Within CHGNet 0.3.0 (machine-learned potential), hexagonal MoPZr (P-62m, hexagonal) (+1.6% equibiaxial strain in (0001), other strain components zero) is found to have an energy relative to the unstrained cell of 11.58 meV/atom and a mean in-plane stress, positive in tension of 7.085 GPa.

Within rigid-ion Morse (force field), tetragonal O3SnSr (+3% equibiaxial strain in (100), other strain components zero) is found to have an energy relative to the unstrained cell of 25.28 meV/atom and a mean in-plane stress, positive in tension of 9.344 GPa.

YGaAlN3 (Cm) (-1.5% uniaxial strain along [100]) was studied in MACE-MPA-0 (machine-learned potential), where its energy relative to the unstrained cell equals 1.526 meV/atom and its uniaxial stress, positive in tension equals -2.480 GPa.

Within PET-OMat-S+D3(BJ) (machine-learned potential), trigonal Al3Ga5Se8 (P3m1, trigonal) ((0001) plane strained biaxially by -1%) is found to have an energy relative to the unstrained cell of 1.775 meV/atom and a mean in-plane stress, positive in tension of -1.206 GPa.

Within EAM (force field), Fe3PtNi4 (R-3m) (+2.25% biaxial strain in the (0001) plane) is found to have an energy relative to the unstrained cell of 11.23 meV/atom and a mean in-plane stress, positive in tension of 6.629 GPa.

Within GGA-PBEsol, Ru3AuAlB7 (Pm) (-2% biaxial strain in the (001) plane) (remark: doubtful) is found to have an energy relative to the unstrained cell of 7.021 meV/atom.

Within PBE+D3(BJ), monoclinic Bi2Sb2Se3Te3 (Cm, monoclinic) (+3% equibiaxial strain in (001), other strain components zero) is found to have an energy relative to the unstrained cell of 12.71 meV/atom and a mean in-plane stress, positive in tension of 2.049 GPa.

monoclinic BaCaSb4 (Pm, monoclinic) (+1.6% equibiaxial strain in (001), other strain components zero) was studied in GGA-PBEsol, where its energy relative to the unstrained cell equals 4.165 meV/atom and its mean in-plane stress, positive in tension equals 1.302 GPa.

Within GGA-PBE, trigonal MoN2W (P-3m1, trigonal) ((0001) plane strained biaxially by +2%) (remark: doubtful) is found to have an energy relative to the unstrained cell of 15.80 meV/atom.

tetragonal F7Rb3Ti (P4/mbm, tetragonal) ((001) plane strained biaxially by +0.5%) was studied in SevenNet-l3i5 (machine-learned potential), where its energy relative to the unstrained cell equals 0.088 meV/atom and its mean in-plane stress, positive in tension equals 0.149 GPa.

Within r2SCAN meta-GGA, orthorhombic NbO6Pb2Sc (Pmm2, orthorhombic) (+1.5% [010] uniaxial strain, lateral dimensions fixed) is found to have an energy relative to the unstrained cell of 1.846 meV/atom and a uniaxial stress, positive in tension of 3.246 GPa.

Within SevenNet-l3i5 (machine-learned potential), monoclinic Ge3Si7 (Cm, monoclinic) (-2.4% [010] uniaxial strain, lateral dimensions fixed) is found to have an energy relative to the unstrained cell of 5.801 meV/atom and a uniaxial stress, positive in tension of -3.651 GPa.

Within SevenNet-l3i5 (machine-learned potential), orthorhombic O6Sn2TaTi (Pmm2, orthorhombic) ((001) plane strained biaxially by +2%) is found to have an energy relative to the unstrained cell of 8.212 meV/atom and a mean in-plane stress, positive in tension of 4.810 GPa.

Within SevenNet-0 (machine-learned potential), orthorhombic Ga2InPSb2 (Imm2, orthorhombic) (uniaxial strain ∥ [100]: +1.6%) is found to have an energy relative to the unstrained cell of 1.052 meV/atom and a uniaxial stress, positive in tension of 0.719 GPa.

Within GGA-PBEsol, hexagonal Si2W (P6222, hexagonal) (+2% equibiaxial strain in (11-20), other strain components zero) is found to have an energy relative to the unstrained cell of 18.43 meV/atom and a mean in-plane stress, positive in tension of 10.64 GPa.

orthorhombic HfO8Ti2Zr (C222, orthorhombic) ((100) plane strained biaxially by +2%) was studied in GGA-PBE, where its energy relative to the unstrained cell equals 5.996 meV/atom and its mean in-plane stress, positive in tension equals 3.794 GPa.